r2SCAN+U gives MnTiTaO<sub>6</sub> (space group P4<sub>2</sub>nm) an EFG tensor eigenvalue V<sub>zz</sub> for Mn of -9.14 ×10²¹ V/m², an EFG asymmetry (Mn) of 0.25, a Mn quadrupolar coupling constant C<sub>Q</sub> (absolute value) of 72.9 MHz, a frequency of the uppermost Mn NQR line of 21.6 MHz, an EFG tensor eigenvalue V<sub>zz</sub> for Ti of 3.79 ×10²¹ V/m² and an EFG asymmetry (Ti) of 0.93.

r2SCAN+rVV10 predicts that NaAgSnCl<sub>4</sub> (space group Imma) has an EFG tensor eigenvalue V<sub>zz</sub> for Sn of -3.69 ×10²¹ V/m² and an EFG asymmetry (Sn) of 0.69.

r2SCAN+rVV10 gives SnSe<sub>2</sub> (space group Ibam) an EFG tensor eigenvalue V<sub>zz</sub> for Sn of 3.94 ×10²¹ V/m², an EFG asymmetry (Sn) of 0.86, an EFG tensor eigenvalue V<sub>zz</sub> for Se of -38.3 ×10²¹ V/m² and an EFG asymmetry (Se) of 0.34.

r2SCAN predicts that Mg4Ga5Al2 (space group P2/m) has an EFG tensor eigenvalue V<sub>zz</sub> for Al of 1.17 ×10²¹ V/m², an EFG asymmetry (Al) of 0.80, an Al quadrupolar coupling constant C<sub>Q</sub> (absolute value) of 4.16 MHz and a frequency of the uppermost Al NQR line of 1.14 MHz.

r2SCAN predicts that Cu2SO4 (space group C2/c) has an EFG tensor eigenvalue V<sub>zz</sub> for Cu of -5.83 ×10²¹ V/m², an EFG asymmetry (Cu) of 0.17, a Cu quadrupolar coupling constant C<sub>Q</sub> (absolute value) of 31.0 MHz, a frequency of the uppermost Cu NQR line of 15.6 MHz, an EFG tensor eigenvalue V<sub>zz</sub> for S of -0.80 ×10²¹ V/m² and an EFG asymmetry (S) of 0.30.

r2SCAN predicts that Ho3Co11B4 (space group P6/mmm) has an EFG tensor eigenvalue V<sub>zz</sub> for B of -0.28 ×10²¹ V/m², an EFG asymmetry (B) of 0.00, a B quadrupolar coupling constant C<sub>Q</sub> (absolute value) of 0.274 MHz and a frequency of the uppermost B NQR line of 0.137 MHz.

r2SCAN+rVV10 predicts that SrPd<sub>4</sub>Bi<sub>12</sub> (space group Im-3) has an EFG tensor eigenvalue V<sub>zz</sub> for Sr of 0.00 ×10²¹ V/m², an EFG tensor eigenvalue V<sub>zz</sub> for Bi of -12.1 ×10²¹ V/m², an EFG asymmetry (Bi) of 0.93, a Bi quadrupolar coupling constant C<sub>Q</sub> (absolute value) of 123 MHz and a frequency of the uppermost Bi NQR line of 19.0 MHz.

r2SCAN predicts that YSc<sub>2</sub>Ag (space group Immm) has an EFG tensor eigenvalue V<sub>zz</sub> for Ag of -3.03 ×10²¹ V/m² and an EFG asymmetry (Ag) of 0.81.